DFT results

| compound | symmetry | functional | remark | result |
|---|---|---|---|---|
| Al7P2Sb5 | R3m | r2SCAN meta-GGA | without LO-TO splitting | highest zone-center phonon 435 cm⁻¹ |
| Cr-Ni-Pt compound Cr$_{2}$Ni$_{5}$Pt | I4/mmm, no. 139 | v2-sregTM | doubtful | spin polarisation near the Fermi level 59.95 % |
| TiNi$_{2}$Ge (titanium nickel germanide) | P6$_{3}$/mmc, no. 194 | DFT (PBEsol) | - | formation energy -0.6 eV per atom |
| Sc-Pt-Zn compound ScPt$_{2}$Zn | P4/mmm, no. 123 | PET-OMAD-S (machine-learned potential) | - | elastic constant C44 61.52 GPa; Poisson's ratio (Hill average) 0.367 |